Simulation summary

With r2SCAN+rVV10, we obtain for a freestanding HfO₂ membrane with (011) faces and 8 cation layers, derived from the monoclinic P21/c polymorph (with 1 × (3 O replaced by 2 N) on each face per 37 Å² cell) (remark: not checked against measurements) an effective coordination number in cation layer 1 (counted from the surface, mean of both faces) of 4.8, an effective coordination number in cation layer 2 (counted from the surface, mean of both faces) of 6.1, an effective coordination number in cation layer 3 (counted from the surface, mean of both faces) of 6.7 and an effective coordination number in cation layer 4 (counted from the surface, mean of both faces) of 6.7.
Calculations on a freestanding ZrO₂ membrane with (001) faces and 6 cation layers, derived from the monoclinic P21/c polymorph (with 1 × (O replaced by NH) on each face per 27 Å² cell) with r2SCAN+rVV10 (remark: not checked against measurements) yield an effective coordination number in cation layer 1 (counted from the surface, mean of both faces) of 4.9, an effective coordination number in cation layer 2 (counted from the surface, mean of both faces) of 6.3 and an effective coordination number in cation layer 3 (counted from the surface, mean of both faces) of 6.5.
Calculations on a Pca2_1 Hf₀.₅Zr₀.₅O₂ (111) slab in vacuum (2 cation layers) (polar axis c, Hf and Zr in alternate planes, with 4 H2O taken up on each face per 45 Å² cell) with r2SCAN+rVV10 (remark: not checked against measurements) yield an effective coordination number in cation layer 1 (counted from the polarization's positive face) of 6.4 and an effective coordination number in cation layer 2 (counted from the polarization's positive face) of 6.5.